Crystal	Symmetry	System	Functional	Result
monoclinic CuInTeS	No. 9	-	PET-OMAD-S (machine-learned potential)	cell volume per atom 24.8 Å^3/atom
cubic MgTiCuZn	No. 216	at 10 GPa	OFR2	cell volume per atom 13.7 Å^3/atom
rhombohedral NbS$_2$	No. 166	at 1 GPa	rVV10	cell volume per atom 19.9 Å^3/atom
BaMg2S3	P-3m1	-	PBEsol+D3(BJ)	cell volume per atom 20.9 Å^3/atom
tetragonal Ti$_2$NiAu	No. 99	-	RPA@r²SCAN	formation energy from the elements -0.36 eV atom⁻¹
rhombohedral MgIn$_2$PbCl$_6$	No. 146	-	DFT (PBEsol)	formation energy from the elements -1.22 eV atom⁻¹
trigonal Sc$_2$AlF$_9$	No. 164	-1.6% biaxial strain in the (0001) plane	r²SCAN+D3(BJ)-ATM	lowest Γ-point phonon frequency excluding acoustic modes (imaginary reported as negative) -25.54 cm^-1; mean clamped-ion dielectric constant 2.050; n$_∞$ (orientational average) 1.432; birefringence (n$_e$ − n$_o$) 0.014
trigonal Mg$_5$ZnS$_2$Te$_4$	No. 156	+1.2% biaxial strain in the (0001) plane	HSE06 hybrid DFT	lowest Γ-point phonon frequency excluding acoustic modes (imaginary reported as negative) 25.50 cm^-1